{"compound": "amorphous InGaZnO4", "system": "In atom (neighbours O at 2.06, 2.09, 2.12 and 2.22 Å; H at 1.82 Å; nearest metal In at 3.20 Å; 1.82 Å from the defect) at an O vacancy holding two H (charge 0; as one H on metal and a hydroxyl; the missing O was bonded to 3 In; nearest metals In at 2.0 Å, In at 2.1 Å, In at 2.3 Å, Zn at 3.0 Å and Zn at 3.2 Å)", "method": "HSE06 on r2SCAN geometries", "remark": "such values missed their lab check, which had only other elements; a learned potential made the glass; it may ionize in a larger cell; includes a lasting rearrangement of the glass", "quadrupole coupling constant C_Q of ¹¹⁵In [MHz]": -103, "asymmetry ηQ of the quadrupole coupling tensor": 0.67}
{"compound": "a-In–Ga–Zn–O with cation ratio In:Ga:Zn = 2:1:1", "system": "In atom (bonded to 5 O; 3.21 Å from the defect) at interstitial H (charge -1; as H on metal; nearest metals Zn at 1.5 Å, Ga at 2.1 Å, In at 2.6 Å, In at 3.2 Å and Ga at 3.5 Å)", "method": "HSE06 on r2SCAN geometries", "remark": "such values missed their lab check, which had only other elements; a learned potential made the glass; usually not the lowest form at this charge", "quadrupole coupling constant C_Q of ¹¹⁵In [MHz]": -268}
{"compound": "amorphous In-Ga-Zn oxide (In:Ga:Zn = 10:1:1)", "system": "In atom (bonded to 7 O; to 6 O without the defect; 3.81 Å from the defect) at an O vacancy (charge 0; the missing O was bonded to 3 In; nearest metals In at 1.9 Å, In at 2.0 Å, In at 2.3 Å, In at 3.5 Å and In at 3.8 Å)", "method": "HSE06 on r2SCAN geometries", "remark": "such values missed their lab check, which had only other elements; a learned potential made the glass; it may ionize in a larger cell; the sign means little, as η is near 1", "quadrupole coupling constant C_Q of ¹¹⁵In [MHz]": 152}
{"compound": "amorphous In-Ga-Zn oxide (In:Ga:Zn = 3:1:2)", "system": "In atom (bonded to 5 O at 2.06 to 2.25 Å), defect-free, quenched sample 5", "method": "HSE06 on r2SCAN geometries", "remark": "such values missed their lab check, which had only other elements; a learned potential made the glass; the sign means little, as η is near 1", "quadrupole coupling constant C_Q of ¹¹⁵In [MHz]": 274}